* amorphous HfO2 on monolayer WSe2, Hf atom (bonded to 6 O at 1.96 to 2.23 Å; 4.9 Å from the defect's centre; 2.9 Å into the amorphous HfO2 from the interface) at interstitial H (charge +1; 1.7 Å into the amorphous HfO2 from the interface) in a stack: HSE06 ΔSCF on HSE06+D3(BJ) geometries (remark: atoms' shifts narrowly missed their lab check; one small model of the interface; includes a wider rearrangement of the stack; the frozen core made Hf's shifts 21% too large in test molecules) core-level Hf 4f binding-energy shift (relative to the mean line inside the amorphous HfO2 without the defect) 0.25 eV
* amorphous In-Ga-Zn-O (In:Ga:Zn = 1:4:1), O atom (of a hydroxyl; neighbours Ga at 1.84 Å (which has 4 O), Zn at 2.05 Å (4 O); H at 0.981 Å; 0.98 Å from the defect) at interstitial H (charge +1; as a hydroxyl; nearest metals Ga at 2.4 Å, Zn at 2.5 Å, Ga at 3.1 Å, Ga at 3.2 Å and Ga at 3.3 Å): r2SCAN meta-GGA (remark: not checked against measurements; a learned potential made the glass; includes a lasting rearrangement of the glass; without the cell's charged background, about 0.2 eV higher per unit of positive charge; with the core hole its sign may differ) initial-state O 1s binding-energy shift (relative to its element's mean in the defect-free film) 0.79 eV, initial-state O 1s binding-energy shift (relative to the same atom without the defect) 1.39 eV
* amorphous In-Ga-Zn oxide (In:Ga:Zn = 1:1:2), O atom (of a hydroxyl; neighbours Ga at 1.85 Å (which has 4 O), Zn at 2.20 Å (4 O), In at 2.22 Å (5 O); H at 1.015 Å; 1.01 Å from the defect) at interstitial H (charge +1; as a hydroxyl; nearest metals Ga at 2.5 Å, In at 2.7 Å, Zn at 2.7 Å, Zn at 2.7 Å and Zn at 2.9 Å), 1 eV broadening, energy scale calibrated to ZnO's measured peak: r²SCAN with half a core hole (remark: not checked against measurements; a learned potential made the glass) peak cross-section of the O K-edge absorption (1st of 3 peaks) 0.68 Mb, peak cross-section of the O K-edge absorption (2nd of 3 peaks) 1.48 Mb, peak cross-section of the O K-edge absorption (3rd of 3 peaks) 1.23 Mb
* a 4-atom Mg cluster on bare Ge(100), with buckled dimers (p(2×2)), unreacted with the surface: r²SCAN+rVV10 (remark: this method missed its lab check; an atom lies within the surface; may include a change of the surface itself; the flat form isn't level) energy of the heaped or upright form less the flat-lying form 1.02 eV
* wurtzite aluminum nitride, Ca-on-Al substitution neighboring a Si-on-Al substitution, charge +1, spin 1/2, about C1 symmetry, nucleus: N with 3 Al at 1.90 to 1.94 Å and 1 Ca at 2.22 Å, with the most spin: r²SCAN on HSE06 geometries quadrupole coupling eQVzz/h of ¹⁴N 4.58 MHz, net spin on the atom (in its Voronoi cell) 0.691 electrons
* Si (space group Fd-3m), cleavage through a sheet of Ge on Si sites in the (111) plane, 3.9 Ge per nm² or 1 per 2 primitive cells of the plane, neutral cell, cut between atomic planes 2.36 Å apart: r2SCAN meta-GGA (remark: on a k-mesh that may miss the band edges) computed band gap (at a rigid opening of 0.25 Å) 0.80 eV, computed band gap (at a rigid opening of 0.45 Å) 0.73 eV, computed band gap (at a rigid opening of 0.6 Å) 0.65 eV, computed band gap (at a rigid opening of 0.65 Å) 0.62 eV, computed band gap (at a rigid opening of 0.9 Å) 0.44 eV, computed band gap (at a rigid opening of 1.4 Å) 0.13 eV
* initially bare α-quartz SiO2(0001), closed by siloxane bridges, after replacing 0.7 O per nm² by S, reaction O(surface) + H2S(g) → S(surface) + H2O(g), 1.44 nm^2 surface supercell: RPBE//r²SCAN+rVV10 (remark: not checked against measurements) mean reaction energy (from zero up to this coverage) 1.64 eV
* gaseous NbCp(CO)4, partial pressure 10 Pa in 100 Pa of N2: unimolecular rate theory on ωB97M(2)//PBE0-D3(BJ) (remark: the same calculation in ωB97M-V missed its lab check on main-group rates; the fastest channel needs a change of spin, so may be far slower; a ground state's spin is unsure) log10 of an upper bound on the total one-step unimolecular decomposition rate in s⁻¹ (100 °C) -7.8, log10 of an upper bound on the total one-step unimolecular decomposition rate in s⁻¹ (200 °C) -2.1, log10 of an upper bound on the total one-step unimolecular decomposition rate in s⁻¹ (300 °C) 1.6, log10 of an upper bound on the total one-step unimolecular decomposition rate in s⁻¹ (400 °C) 4.2, temperature at which an upper bound on the total one-step unimolecular decomposition rate reaches 0.01 s⁻¹ 205 °C